When O4SrTlV (space group P2_12_12_1, no. 19) is calculated with r²SCAN, the average QTAIM atomic volume of Tl is 25.9 Å3, the average QTAIM atomic volume of Sr is 16.9 Å3, the average QTAIM atomic volume of V is 7.2 Å3 and the average QTAIM atomic volume of O is 15.3 Å3.
We ran r²SCAN on La2Ga5Al (space group Amm2) and found that its average QTAIM atomic volume of La is 23.5 Å3, its average QTAIM atomic volume of Ga is 21.8 Å3 and its average QTAIM atomic volume of Al is 17.7 Å3.
We ran r²SCAN on Np3P4 (space group I-43d, no. 220) and found that its average QTAIM atomic volume of Np is 19.1 Å3 and its average QTAIM atomic volume of P is 21.5 Å3.
We ran r²SCAN on Zr2Fe2Ir2GaAl (space group P-4m2) and found that its average QTAIM atomic volume of Zr is 12.4 Å3, its average QTAIM atomic volume of Fe is 14.0 Å3, its average QTAIM atomic volume of Ir is 24.6 Å3, its average QTAIM atomic volume of Ga is 14.1 Å3 and its average QTAIM atomic volume of Al is 7.1 Å3.
When C2CaCsO6 (space group C2/c, no. 15) is calculated with r²SCAN, the average QTAIM atomic volume of Cs is 35.0 Å3, the average QTAIM atomic volume of Ca is 12.3 Å3, the average QTAIM atomic volume of C is 3.1 Å3 and the average QTAIM atomic volume of O is 17.3 Å3.
When AlCa2Zn6 (space group P-3m1, no. 164) is calculated with r²SCAN, the average QTAIM atomic volume of Ca is 14.1 Å3, the average QTAIM atomic volume of Zn is 19.8 Å3 and the average QTAIM atomic volume of Al is 19.4 Å3.
We ran r²SCAN on CrNa4Sc3Se8 (space group R-3m, no. 166) and found that its average QTAIM atomic volume of Na is 9.4 Å3, its average QTAIM atomic volume of Sc is 10.7 Å3, its average QTAIM atomic volume of Cr is 11.3 Å3 and its average QTAIM atomic volume of Se is 34.7 Å3.
When Al2CaF4H2MnNa2O10P2 (space group P-1, no. 2) is calculated with r2SCAN+U, the average QTAIM atomic volume of Na is 8.3 Å3, the average QTAIM atomic volume of Ca is 11.8 Å3, the average QTAIM atomic volume of Mn is 10.1 Å3, the average QTAIM atomic volume of Al is 3.1 Å3, the average QTAIM atomic volume of H is 1.5 Å3 and the average QTAIM atomic volume of P is 2.7 Å3.
When SrMg3(P2O7)2 (space group P21/c) is calculated with r²SCAN, the average QTAIM atomic volume of Sr is 17.2 Å3, the average QTAIM atomic volume of Mg is 4.8 Å3, the average QTAIM atomic volume of P is 2.8 Å3 and the average QTAIM atomic volume of O is 15.0 Å3.
When Bi3C3Nb2Zr4 (space group C2/c, no. 15) is calculated with r²SCAN, the average QTAIM atomic volume of Zr is 14.0 Å3, the average QTAIM atomic volume of Nb is 14.9 Å3, the average QTAIM atomic volume of C is 14.4 Å3 and the average QTAIM atomic volume of Bi is 29.5 Å3.
We ran r2SCAN+rVV10 on Al2SrTe4 (space group I4/m, no. 87) and found that its average QTAIM atomic volume of Sr is 24.3 Å3, its average QTAIM atomic volume of Al is 8.0 Å3 and its average QTAIM atomic volume of Te is 49.5 Å3.
We ran r²SCAN on AgF4Hg (space group I4/mcm, no. 140) and found that its average QTAIM atomic volume of Ag is 15.7 Å3, its average QTAIM atomic volume of Hg is 16.8 Å3 and its average QTAIM atomic volume of F is 12.9 Å3.
When OY4 (space group Pm-3m, no. 221) is calculated with r²SCAN, the average QTAIM atomic volume of Y is 27.6 Å3 and the average QTAIM atomic volume of O is 14.6 Å3.
When CoC2O4·4H2O (space group P-1, no. 2) is calculated with r2SCAN+U+rVV10, the average QTAIM atomic volume of Co is 9.4 Å3, the average QTAIM atomic volume of H is 1.8 Å3, the average QTAIM atomic volume of C is 4.5 Å3 and the average QTAIM atomic volume of O is 16.6 Å3.
When Mn2Sn (space group P6_3/mmc, no. 194) is calculated with r²SCAN, the average QTAIM atomic volume of Mn is 14.5 Å3 and the average QTAIM atomic volume of Sn is 24.2 Å3.
We ran r²SCAN on Ag3Al2Zn3 (space group C2/m, no. 12) and found that its average QTAIM atomic volume of Ag is 19.7 Å3, its average QTAIM atomic volume of Zn is 15.1 Å3 and its average QTAIM atomic volume of Al is 11.6 Å3.
When La4Mg3Rh2 (space group P2/m, no. 10) is calculated with r²SCAN, the average QTAIM atomic volume of La is 27.8 Å3, the average QTAIM atomic volume of Mg is 25.9 Å3 and the average QTAIM atomic volume of Rh is 31.1 Å3.
When AlAu4In (space group C2/m, no. 12) is calculated with r²SCAN, the average QTAIM atomic volume of Au is 21.1 Å3, the average QTAIM atomic volume of In is 15.6 Å3 and the average QTAIM atomic volume of Al is 7.7 Å3.
When Co3Cu2Y (space group P6/mmm, no. 191) is calculated with r²SCAN, the average QTAIM atomic volume of Y is 14.4 Å3, the average QTAIM atomic volume of Co is 14.3 Å3 and the average QTAIM atomic volume of Cu is 13.5 Å3.
When CaInMgZn (space group F-43m, no. 216) is calculated with r²SCAN, the average QTAIM atomic volume of Ca is 14.2 Å3, the average QTAIM atomic volume of Mg is 8.1 Å3, the average QTAIM atomic volume of Zn is 29.2 Å3 and the average QTAIM atomic volume of In is 39.2 Å3.
We ran r²SCAN on Au2Ca5Rh2 (space group Cmce, no. 64) and found that its average QTAIM atomic volume of Ca is 14.7 Å3, its average QTAIM atomic volume of Rh is 34.7 Å3 and its average QTAIM atomic volume of Au is 39.8 Å3.
When NbCo4Ga3 (space group R-3m) is calculated with r²SCAN, the average QTAIM atomic volume of Nb is 12.6 Å3, the average QTAIM atomic volume of Co is 12.4 Å3 and the average QTAIM atomic volume of Ga is 12.2 Å3.
We ran r²SCAN on Al3Nb2Zn (space group P6_3/mmc, no. 194) and found that its average QTAIM atomic volume of Nb is 17.7 Å3, its average QTAIM atomic volume of Zn is 18.8 Å3 and its average QTAIM atomic volume of Al is 11.6 Å3.
When In2Mg5Sc (space group Amm2, no. 38) is calculated with r²SCAN, the average QTAIM atomic volume of Sc is 15.4 Å3, the average QTAIM atomic volume of Mg is 11.3 Å3 and the average QTAIM atomic volume of In is 52.5 Å3.